{"formula": "ZrZnCoAl", "sg": "F-43m", "xc": "r2SCAN", "remark": "without LO-TO splitting", "ω_max(Γ) [cm^-1]": 278}
{"formula": "NaInSi", "sg": "P4/nmm", "xc": "MS2", "mean density of states in a window of roughly ±0.2 eV centred on EF [states/eV per atom]": 0.149}